DFT results

3C-SiC (F-43m), Ir on Si's site, charge +1, no free-carrier scattering, 1e20 defects/cm³ / PBEsol (partly with r2SCAN force constants) + T-matrix and Boltzmann transport (remark: the same calculation in r2SCAN missed its lab check on dopants that give free carriers; from a small supercell, whose images affect the defect strongly) / avg. phonon-defect scattering rate (ΔM only, f = 2 THz) 4.4 ns⁻¹ / avg. phonon-defect scattering rate (ΔM only, f = 3 THz) 68 ns⁻¹ / avg. phonon-defect scattering rate (ΔM only, f = 4 THz) 790 ns⁻¹ / avg. phonon-defect scattering rate (ΔM only, f = 6 THz) 110 ns⁻¹ / avg. phonon-defect scattering rate (ΔM only, f = 8 THz) 64 ns⁻¹ / avg. phonon-defect scattering rate (ΔM only, f = 12 THz) 69 ns⁻¹
wurtzite ZnO (P63mc), As on Zn's site, charge +3, no free-carrier scattering, 1e20 defects/cm³ / HSE06 (partly with r2SCAN force constants) + T-matrix and Boltzmann transport (remark: the same calculation in r2SCAN missed its lab check on dopants that give free carriers) / avg. phonon-defect scattering rate (ΔM only, f = 1.5 THz) 0.020 ns⁻¹ / avg. phonon-defect scattering rate (ΔM only, f = 2 THz) 0.075 ns⁻¹ / avg. phonon-defect scattering rate (ΔM only, f = 3 THz) 1.1 ns⁻¹ / avg. phonon-defect scattering rate (ΔM only, f = 4 THz) 1.6 ns⁻¹
diamond (C), Au_C center, neutral charge state, spin moment 3 μB, defect density 1×10²⁰ cm⁻³ / r2SCAN + T-matrix and Boltzmann transport (remark: this method missed its lab check; leaves out scattering by the defect's spin or reorientation) / avg. phonon-defect scattering rate (ΔM only, f = 4 THz) 34 ns⁻¹ / avg. phonon-defect scattering rate (ΔM only, f = 6 THz) 1600 ns⁻¹ / avg. phonon-defect scattering rate (ΔM only, f = 8 THz) 210 ns⁻¹ / avg. phonon-defect scattering rate (ΔM only, f = 12 THz) 72 ns⁻¹ / avg. phonon-defect scattering rate (ΔM only, f = 16 THz) 53 ns⁻¹ / avg. phonon-defect scattering rate (ΔM only, f = 24 THz) 76 ns⁻¹
MgO (Fm-3m), B on O's site, charge +3, B relaxed off the site, like an interstitial beside a vacancy, no free-carrier scattering, 1e20 defects/cm³ / r2SCAN + T-matrix and Boltzmann transport (remark: this method missed its lab check on dopants that give free carriers) / avg. phonon-defect scattering rate (ΔM only, f = 2 THz) 0.0037 ns⁻¹ / avg. phonon-defect scattering rate (ΔM only, f = 3 THz) 0.017 ns⁻¹ / avg. phonon-defect scattering rate (ΔM only, f = 4 THz) 0.051 ns⁻¹ / avg. phonon-defect scattering rate (ΔM only, f = 6 THz) 0.20 ns⁻¹ / avg. phonon-defect scattering rate (ΔM only, f = 8 THz) 0.28 ns⁻¹ / avg. phonon-defect scattering rate (ΔM only, f = 12 THz) 10 ns⁻¹
zinc-blende InP (F-43m), Bi on P's site, neutral, 1e20 defects/cm³ / PBEsol (partly with r2SCAN force constants) + T-matrix and Boltzmann transport (remark: the same calculation in r2SCAN missed its lab check) / avg. phonon-defect scattering rate (ΔM only, f = 0.5 THz) 0.16 ns⁻¹ / avg. phonon-defect scattering rate (ΔM only, f = 1 THz) 7.0 ns⁻¹ / avg. phonon-defect scattering rate (ΔM only, f = 1.5 THz) 68 ns⁻¹ / avg. phonon-defect scattering rate (ΔM only, f = 2 THz) 17 ns⁻¹ / avg. phonon-defect scattering rate (ΔM only, f = 3 THz) 5.6 ns⁻¹
β-Ga2O3, P_Ga center, 1 × 10²⁰ defects per cm³ on tetrahedral gallium sites, each of charge +2, excluding scattering by free electrons and holes / PBEsol (partly with r2SCAN force constants) + T-matrix and Boltzmann transport (remark: the same calculation in r2SCAN missed its lab check on dopants that give free carriers) / avg. phonon-defect scattering rate (ΔM only, f = 1.5 THz) 0.14 ns⁻¹ / avg. phonon-defect scattering rate (ΔM only, f = 2 THz) 0.53 ns⁻¹ / avg. phonon-defect scattering rate (ΔM only, f = 3 THz) 2.9 ns⁻¹ / avg. phonon-defect scattering rate (ΔM only, f = 4 THz) 13 ns⁻¹ / avg. phonon-defect scattering rate (ΔM only, f = 6 THz) 27 ns⁻¹
α-Al2O3, S_O center, uncharged defects, concentration 1×10^20 cm^-3 / HSE06 (partly with r2SCAN force constants) + T-matrix and Boltzmann transport (remark: the same calculation in r2SCAN missed its lab check) / avg. phonon-defect scattering rate (ΔM only, f = 2 THz) 0.026 ns⁻¹ / avg. phonon-defect scattering rate (ΔM only, f = 3 THz) 0.14 ns⁻¹ / avg. phonon-defect scattering rate (ΔM only, f = 4 THz) 0.50 ns⁻¹ / avg. phonon-defect scattering rate (ΔM only, f = 6 THz) 3.9 ns⁻¹ / avg. phonon-defect scattering rate (ΔM only, f = 8 THz) 14 ns⁻¹ / avg. phonon-defect scattering rate (ΔM only, f = 12 THz) 27 ns⁻¹
ZnInGaO4 (R3m), Ti on In's site, ordered model, charge +1, no free-carrier scattering, 1e20 defects/cm³ / r2SCAN + T-matrix and Boltzmann transport (remark: this method missed its lab check on dopants that give free carriers; the change in the bonds probably reaches beyond the atoms calculated; the real, disordered material conducts heat much less well) / avg. phonon-defect scattering rate (ΔM only, f = 0.5 THz) 0.0051 ns⁻¹ / avg. phonon-defect scattering rate (ΔM only, f = 1 THz) 0.076 ns⁻¹ / avg. phonon-defect scattering rate (ΔM only, f = 1.5 THz) 0.39 ns⁻¹ / avg. phonon-defect scattering rate (ΔM only, f = 2 THz) 0.93 ns⁻¹ / avg. phonon-defect scattering rate (ΔM only, f = 3 THz) 11 ns⁻¹ / avg. phonon-defect scattering rate (ΔM only, f = 4 THz) 17 ns⁻¹
wurtzite AlN (P63mc), Cd on Al's site, charge -1, no free-carrier scattering, 1e20 defects/cm³ / r2SCAN + T-matrix and Boltzmann transport (remark: this method missed its lab check on dopants that give free carriers) / avg. phonon-defect scattering rate (ΔM only, f = 2 THz) 1.6 ns⁻¹ / avg. phonon-defect scattering rate (ΔM only, f = 3 THz) 13 ns⁻¹ / avg. phonon-defect scattering rate (ΔM only, f = 4 THz) 110 ns⁻¹ / avg. phonon-defect scattering rate (ΔM only, f = 6 THz) 160 ns⁻¹ / avg. phonon-defect scattering rate (ΔM only, f = 8 THz) 59 ns⁻¹ / avg. phonon-defect scattering rate (ΔM only, f = 12 THz) 68 ns⁻¹
zinc-blende BP (F-43m, No. 216), Ge_B center, defect charge +1, concentration 1e20 cm⁻³, carrier-phonon scattering not included / r2SCAN + T-matrix and Boltzmann transport (remark: this method missed its lab check on dopants that give free carriers) / avg. phonon-defect scattering rate (ΔM only, f = 1.5 THz) 0.15 ns⁻¹ / avg. phonon-defect scattering rate (ΔM only, f = 2 THz) 0.54 ns⁻¹ / avg. phonon-defect scattering rate (ΔM only, f = 3 THz) 3.9 ns⁻¹ / avg. phonon-defect scattering rate (ΔM only, f = 4 THz) 24 ns⁻¹ / avg. phonon-defect scattering rate (ΔM only, f = 6 THz) 250 ns⁻¹ / avg. phonon-defect scattering rate (ΔM only, f = 8 THz) 84 ns⁻¹
GaP, Ti_Ga center, defect charge +1, concentration 1e20 cm⁻³, carrier-phonon scattering not included / PBEsol (partly with r2SCAN force constants) + T-matrix and Boltzmann transport (remark: the same calculation in r2SCAN missed its lab check on dopants that give free carriers; from a small supercell, whose images affect the defect strongly) / avg. phonon-defect scattering rate (ΔM only, f = 0.5 THz) 0.0011 ns⁻¹ / avg. phonon-defect scattering rate (ΔM only, f = 1 THz) 0.019 ns⁻¹ / avg. phonon-defect scattering rate (ΔM only, f = 1.5 THz) 0.12 ns⁻¹ / avg. phonon-defect scattering rate (ΔM only, f = 2 THz) 0.58 ns⁻¹ / avg. phonon-defect scattering rate (ΔM only, f = 3 THz) 9.2 ns⁻¹
AlSb (F-43m), B on Sb's site, charge -2, no free-carrier scattering, 1e20 defects/cm³ / PBEsol (partly with r2SCAN force constants) + T-matrix and Boltzmann transport (remark: the same calculation in r2SCAN missed its lab check on dopants that give free carriers) / avg. phonon-defect scattering rate (ΔM only, f = 0.5 THz) 0.064 ns⁻¹ / avg. phonon-defect scattering rate (ΔM only, f = 1 THz) 1.0 ns⁻¹ / avg. phonon-defect scattering rate (ΔM only, f = 1.5 THz) 8.2 ns⁻¹ / avg. phonon-defect scattering rate (ΔM only, f = 2 THz) 33 ns⁻¹ / avg. phonon-defect scattering rate (ΔM only, f = 3 THz) 140 ns⁻¹
Si, In_Si center, defect charge -1, concentration 1e20 cm⁻³, carrier-phonon scattering not included / PBEsol (partly with r2SCAN force constants) + T-matrix and Boltzmann transport (remark: the same calculation in r2SCAN missed its lab check on dopants that give free carriers) / avg. phonon-defect scattering rate (ΔM only, f = 1 THz) 0.38 ns⁻¹ / avg. phonon-defect scattering rate (ΔM only, f = 1.5 THz) 2.8 ns⁻¹ / avg. phonon-defect scattering rate (ΔM only, f = 2 THz) 18 ns⁻¹ / avg. phonon-defect scattering rate (ΔM only, f = 3 THz) 160 ns⁻¹ / avg. phonon-defect scattering rate (ΔM only, f = 4 THz) 53 ns⁻¹ / avg. phonon-defect scattering rate (ΔM only, f = 6 THz) 49 ns⁻¹